formula  symmetry  case  theory  remark  result
ordered Ga₀.₂₅Al₀.₇₅As(112̄0)  P3̄m1  5.6 Å thick film  GGA-PBEsol  -  VBM depth below vacuum 5.12 eV
SnSi₅C₆  P31m  neutral Si vacancy (V_Si) (site 1 of 2), 36-site supercell, all Δμ = 0 relative to the elemental phases  GGA-PBE  -  formation energy 7.76 eV
Ga₅AlN₃As₃  Pm  -  GGA-PBEsol  -  formation energy -0.21 eV per atom
rock-salt TaC  Fm-3m  (001) surface, 11.1 Å film  WC  -  calculated E_g 0.00 eV
SnCdTe2  R-3m  (11-20) surface, 6.5 Å film  GGA-PBE  -  workfunction 4.48 eV
Ge₂SbGaTe₅  P3m1  -  r²SCAN+rVV10  -  formation energy -0.10 eV per atom
ordered AlAs₀.₈₇₅Sb₀.₁₂₅  Pm  neutral Sb on the As site (Sb_As) (site 6 of 7), 32-site supercell, all Δμ = 0 relative to the elemental phases  TPSS  doubtful: it includes the strain energy of another functional's geometry  formation energy 1.04 eV
I-Cu₂WS₄  I4̄2m  freestanding sheet, 1 monolayer  r²SCAN+rVV10  -  conduction band minimum below the vacuum level 4.09 eV